DFT results

According to r2SCAN, V₃Co₃Ni₂Pt₄ (I4̄m2) has a net magnetic moment μ of 0.41 μB/atom. According to r2SCAN+U, K₃FeF₅ (C2/c) (remark: the magnetic order is undecided) has a net magnetic moment μ of 0.44 μB/atom. At the r2SCAN+D4 level, S4I (P2/c) shows a net magnetic moment μ of 0.00 μB/atom. At the r2SCAN+rVV10 level, LiAgGa₂Te₄ (I4̄) shows a net magnetic moment μ of 0.00 μB/atom. According to PBE+U, HgVCl₄ (Imma) has a net magnetic moment μ of 0.00 μB/atom. According to r2SCAN, MgCdSe₂ (Pna2₁) has a net magnetic moment μ of 0.00 μB/atom. At the HSE06 level, CuNi(TeO3)2 (P21/m) shows a net magnetic moment μ of 0.00 μB/atom. At the r2SCAN+rVV10 level, NbTe₂I₂ (C2/m) shows a net magnetic moment μ of 0.00 μB/atom. At the r2SCAN+rVV10 level, FeO(OH)·2H₂O (P2₁) shows a net magnetic moment μ of 0.00 μB/atom. At the PBE level, Na2MnVO4 (Pc) shows a net magnetic moment μ of 0.50 μB/atom. According to r2SCAN+rVV10, AgBiP₂S₆ (P1̄) has a net magnetic moment μ of 0.00 μB/atom. At the r2SCAN+U level, Ni₂MnF₆ (P4₂/mnm) shows a net magnetic moment μ of 0.00 μB/atom.